Simulation summary

SiMe2(NMe2)2 adsorbed on fluorinated wurtzite ZnO(10-10), with 11.9 F per nm², non-dissociative adsorption, θ = 0.75 nm⁻²
functional: r²SCAN+rVV10
remark: the surface is metastable, as it has a lower form; a bond of the surface opens
shortest N_ads–Zn_surf bond distance: 2.10 Å
largest change in silicon-nitrogen bond length on adsorption: 0.069 Å
largest change in carbon-nitrogen bond length on adsorption: 0.033 Å
largest change in silicon-carbon bond length on adsorption: -0.019 Å